DFT results

* AlGa2In3N6 in R3, rhombohedral: DFT-r2SCAN lattice constant a 5.789 Å, lattice constant c 16.46 Å
* ScY12La3 in P4/mmm, tetragonal, barium-for-lanthanum substitution (site 2 of 2), 1 in every 6 substituted: vdW-DF-C09 density of states within about 0.4 eV of the Fermi level 1.536 states/eV per atom
* (100)-oriented PdEuKO3 surface in C2/m, monoclinic, 18.9 Å thin film: DFT-PBEsol largest spin moment on one atom 6.208 μB
* Sr3In7Ga4 in P-1: DFT-r2SCAN density of states within about 0.4 eV of the Fermi level 0.329 states/eV per atom
* W2Nb2O11 in R-3m, rhombohedral: HSEsol computed band gap 3.65 eV
* Rh4YLaSi4 in P4/mmm, tetragonal, neutral yttrium vacancy, periodic cell with 40 atoms: DFT-HSE06 density of states within about 0.4 eV of the Fermi level 0.318 states/eV per atom
* In3CdZn2P3Se3 in Cm, monoclinic: DFT-PBEsol formation energy -0.40 eV/atom
* InGeTe3 in P-31m, trigonal: DFT (LDA) shear modulus (Hill average) 15.92 GPa, Young's modulus (Hill average) 40.36 GPa, elastic constant C11 78.42 GPa, elastic constant C12 25.69 GPa, elastic constant C13 13.62 GPa, elastic constant C33 30.36 GPa
* Ca2PdAu, (010) film, about 9 Å thick (on the ordered crystal's own axes): DFT-PBEsol (remark: doubtful) density of states within about 0.2 eV of the Fermi level 0.491 states/eV per atom
* Ti5Ge2Bi in Fmmm, orthorhombic, arsenic-for-germanium substitution, 1 in every 8 substituted: DFT-PBEsol density of states within about 0.4 eV of the Fermi level 0.984 states/eV per atom
* double perovskite TiLa2MgO6, carbon-for-oxygen substitution (site 3 of 3), 1 in every 24 substituted: SCAN+rVV10 net spin moment of the cell 2 μB, largest spin moment on one atom 0.740 μB
* TmCo2B2C in I4/mmm, (100) surface, 3.5 Å film: PET-OMat-S (machine-learned potential) surface energy 2.17 J/m2
* Ca6AuAg in I4/mmm, neutral Ca vacancy (13-fold site), 32-atom cell, from the pure elements: PET-OMAD-S (machine-learned potential) formation energy 1.32 eV
* (110)-oriented Sn2Au2PdSb2 surface in C2/m, monoclinic, 11.9 Å thin film: DFT-HSE06 (remark: doubtful: it includes the strain energy of another functional's geometry) surface energy 0.63 J/m2
* CdHg4SSe4 in Imm2: Stillinger-Weber (force field) bulk modulus 55 GPa
* Zr3O in P6_322, hexagonal, bromine-for-oxygen substitution, 1 in every 6 substituted: DFT-HSE06 density of states within about 0.4 eV of the Fermi level 0.478 states/eV per atom
* In2Pd4Mg3 in P-3m1, trigonal, neutral palladium antisite on the indium site, periodic cell with 36 atoms: DFT-r2SCAN mean outward shift of the defect site's first shell of neighbours -0.038 Å, largest shift of a host atom 0.195 Å
* In2ZnIr in P6_3/mmc, hexagonal, neutral indium vacancy, periodic cell with 32 atoms: DFT-HSE06 density of states within about 0.4 eV of the Fermi level 0.250 states/eV per atom
* NbTi, (110) film, slab thickness of about 14 Å: DFT-r2SCAN density of states within about 0.2 eV of the Fermi level 1.661 states/eV per atom
* NiCdPd10 in C2/m, monoclinic: SevenNet-0 (machine-learned potential) transverse speed of sound in a polycrystal 1.653 km/s, elastic Debye temperature 223.7 K
* (100)-oriented Ga7Cu2Sr3 surface in C2/m, monoclinic, 13.7 Å thin film: DFT-PBEsol (remark: doubtful) density of states within about 0.2 eV of the Fermi level 0.408 states/eV per atom
* (001)-oriented Y6Mg2C surface in C2/m, monoclinic, 17.1 Å thin film: DFT-r2SCAN work function 3.73 eV
* CuTi4Te8 in F-43m, cubic: DFT-HSE06 formation energy -0.74 eV/atom
* NiVO4 in C2/m, (001) surface, 6.0 Å film: PBEsol+DMFT largest lasting moment of a d shell in the paramagnet 1.054 μB, largest instantaneous moment of a d shell 1.419 μB